Computed values

| crystal | symmetry | system | method | remark | result |
|---|---|---|---|---|---|
| 4H-SiC | P63mc | Re on Si's site, in its lowest form at each charge | r2SCAN | not checked against measurements | lowest principal value of the elastic dipole (positive if it expands the crystal) (charge +1, Fermi level at the valence band top) 4.1 eV; middle principal value of the elastic dipole (positive if it expands the crystal) (charge +1, Fermi level at the valence band top) 11.2 eV; highest principal value of the elastic dipole (positive if it expands the crystal) (charge +1, Fermi level at the valence band top) 11.2 eV |
| alpha-gallium nitride | - | Cd replacing Ga neighboring Mn replacing Ga, lowest-energy configuration for each charge state | r2SCAN | not checked against measurements | lowest principal value of the elastic dipole (positive if it expands the crystal) (charge -1, Fermi level at the valence band top) 8.0 eV; middle principal value of the elastic dipole (positive if it expands the crystal) (charge -1, Fermi level at the valence band top) 12.9 eV; highest principal value of the elastic dipole (positive if it expands the crystal) (charge -1, Fermi level at the valence band top) 13.9 eV |